Simulation summary

| compound | case | method | remark | result |
|---|---|---|---|---|
| CH₃C(CH)OH(ads) → CH₃C(CH)O(ads) + H(ads) on the Ir(211) surface | - | harmonic transition-state theory on rev-vdW-DF2 | this method missed its lab check on barriers; the barrier may be too low, as DFT didn't follow the whole path | log10 of the rate constant of the forward reaction in s⁻¹ at 200 °C 9.4; log10 of the rate constant of the forward reaction in s⁻¹ at 300 °C 10.1; log10 of the rate constant of the forward reaction in s⁻¹ at 400 °C 10.6; log10 of the site-normalized backward rate constant in s⁻¹ at unit coverages, 300 °C 3.8 |
| the reaction CH3C(CH2)NC* + O* → CH3C(CH)NC* + OH* on Ni(111) | - | harmonic transition-state theory on rev-vdW-DF2 | this method missed its lab check on barriers | log10 k_fwd (s⁻¹ per site, unit coverages) at 200 °C 3.5; log10 k_fwd (s⁻¹ per site, unit coverages) at 300 °C 5.4; log10 k_fwd (s⁻¹ per site, unit coverages) at 400 °C 6.6; log10 of the site-normalized backward rate constant in s⁻¹ at unit coverages, 300 °C 5.1 |
| dissociation of adsorbed MoBr₄ into adsorbed MoBr₃ and Br on I-precovered Mo(110) (5.3 I atoms per nm²) | 1.12 nm² of surface per periodic cell | harmonic transition-state theory on rev-vdW-DF2 | this method missed its lab check on clean surfaces' barriers; the layer rearranges into a higher form than its reference, and a lower one may exist; the barrier may be too high, as the path starts above the reactants' lowest state; the barrier may be too low, as DFT didn't follow the whole path | log10 of the rate constant of the forward reaction in s⁻¹ at 200 °C -0.8; log10 of the rate constant of the forward reaction in s⁻¹ at 300 °C 1.5; log10 of the rate constant of the forward reaction in s⁻¹ at 400 °C 3.2; log10 of the site-normalized backward rate constant in s⁻¹ at unit coverages, 300 °C -5.3 |
| AlH(CH₃)₂(ads) → AlH(CH₃)(ads) + CH₃(ads) on θ-CuAl₂(001) (Al termination, CH₃ precoverage 6.8 nm⁻²) | 1.46 nm² of surface per periodic cell | harmonic transition-state theory on rev-vdW-DF2 | this method missed its lab check on clean surfaces' barriers; the surface itself rearranges; the layer rearranges into a higher form than its reference, and a lower one may exist; the saddle has no imaginary mode on a rigid slab | log10 of the rate constant of the forward reaction in s⁻¹ at 200 °C 6.7; log10 of the rate constant of the forward reaction in s⁻¹ at 300 °C 7.7; log10 of the rate constant of the forward reaction in s⁻¹ at 400 °C 8.4; log10 of the site-normalized backward rate constant in s⁻¹ at unit coverages, 300 °C 9.7 |
| dissociation of adsorbed CH₂CC into adsorbed CH₂ and C2 on Si-terminated hexagonal MoSi₂(101̄1) | - | harmonic transition-state theory on RPBE//rev-vdW-DF2 | the surface itself rearranges; the barrier may be too low, as DFT didn't follow the whole path | log10 of the rate constant of the forward reaction in s⁻¹ at 200 °C 1.2; log10 of the rate constant of the forward reaction in s⁻¹ at 300 °C 3.3; log10 of the rate constant of the forward reaction in s⁻¹ at 400 °C 4.7; log10 of the site-normalized backward rate constant in s⁻¹ at unit coverages, 300 °C 5.3 |
| reaction SiOC(CH3)(CHC(CH3)(O))* → acac* + Si* on Ru/Si-terminated CsCl-type RuSi(110) | acac: acetylacetonate | harmonic transition-state theory on rev-vdW-DF2 | this method missed its lab check on barriers | log10 of the rate constant of the forward reaction in s⁻¹ at 200 °C 4.5; log10 of the rate constant of the forward reaction in s⁻¹ at 300 °C 5.9; log10 of the rate constant of the forward reaction in s⁻¹ at 400 °C 6.8; log10 of the site-normalized backward rate constant in s⁻¹ at unit coverages, 300 °C 10.2 |
| cleavage of the bond between Ti and the CH₃C(CH₂)CH₃ ligand in Ti(CH₃C(CH₂)CH₃)Cl₃* giving TiCl₃* and CH₃C(CH₂)CH₃* on Al-terminated γ-TiAl(110) | - | harmonic transition-state theory on rev-vdW-DF2 | this method missed its lab check on barriers | log10 of the rate constant of the forward reaction in s⁻¹ at 200 °C 9.2; log10 of the rate constant of the forward reaction in s⁻¹ at 300 °C 9.9; log10 of the rate constant of the forward reaction in s⁻¹ at 400 °C 10.5; log10 of the site-normalized backward rate constant in s⁻¹ at unit coverages, 300 °C 7.6 |
| CH₂C(C)C(ads) → CHC(C)C(ads) + H(ads) on the Ru(101̄5) surface | - | harmonic transition-state theory on r²SCAN+rVV10//rev-vdW-DF2 | the same calculation in rev-vdW-DF2 missed its lab check on barriers | log10 of the rate constant of the forward reaction in s⁻¹ at 200 °C 3.1; log10 of the rate constant of the forward reaction in s⁻¹ at 300 °C 4.9; log10 of the rate constant of the forward reaction in s⁻¹ at 400 °C 6.1; log10 of the site-normalized backward rate constant in s⁻¹ at unit coverages, 300 °C 8.6 |
| the reaction CH3CH2CH3* → CH3CH2CH2* + H* on Co/Si-terminated CoSi(100) | - | harmonic transition-state theory on RPBE//rev-vdW-DF2 | the reactant is unbound in this method, so this means little | log10 of the rate constant of the forward reaction in s⁻¹ at 200 °C 3.2; log10 of the rate constant of the forward reaction in s⁻¹ at 300 °C 4.7; log10 of the rate constant of the forward reaction in s⁻¹ at 400 °C 5.7 |
| dissociation of adsorbed C₂H₂ into 2 adsorbed CH on the Si-terminated tetragonal WSi₂(112) surface | - | harmonic transition-state theory on optB88-vdW//rev-vdW-DF2 | the same calculation in rev-vdW-DF2 missed its lab check on barriers; the surface itself rearranges | log10 of the rate constant of the forward reaction in s⁻¹ at 200 °C 3.6; log10 of the rate constant of the forward reaction in s⁻¹ at 300 °C 5.3; log10 of the rate constant of the forward reaction in s⁻¹ at 400 °C 6.5; log10 of the site-normalized backward rate constant in s⁻¹ at unit coverages, 300 °C -1.7; common logarithm of the reaction probability per molecule striking the surface from the gas at 300 °C 0.0 |
| the reaction SiBr3I* → SiBr3* + I* on Si-terminated C54-TiSi2(111) | - | harmonic transition-state theory on rev-vdW-DF2 | this method missed its lab check on barriers | log10 of the rate constant of the forward reaction in s⁻¹ at 200 °C 11.0; log10 of the rate constant of the forward reaction in s⁻¹ at 300 °C 11.3; log10 of the rate constant of the forward reaction in s⁻¹ at 400 °C 11.5; log10 of the site-normalized backward rate constant in s⁻¹ at unit coverages, 300 °C 0.0; common logarithm of the reaction probability per molecule striking the surface from the gas at 300 °C -1.5 |
| *CH₃CH(CH₃)NCHC → *CH₃C(CH₃)NCHC + *H on CoSi₂(111) (Si-terminated) | - | harmonic transition-state theory on RPBE//rev-vdW-DF2 | - | log10 of the rate constant of the forward reaction in s⁻¹ at 200 °C -1.2; log10 of the rate constant of the forward reaction in s⁻¹ at 300 °C 1.2; log10 of the rate constant of the forward reaction in s⁻¹ at 400 °C 3.0; log10 of the site-normalized backward rate constant in s⁻¹ at unit coverages, 300 °C 3.0 |